crystal & space group & functional & result \\
\hline
FeNi3P2 & Ibam & r²SCAN & L* 77; a* 0.00; CIELAB b* 5; colour coordinate C* (CIELAB) 5 \\
V₂Ni₃Rh₃ & Pmmm & r²SCAN & volume dependence of the magnetic moment, ∂ln m/∂ln V 7.66; bulk modulus B 234 GPa \\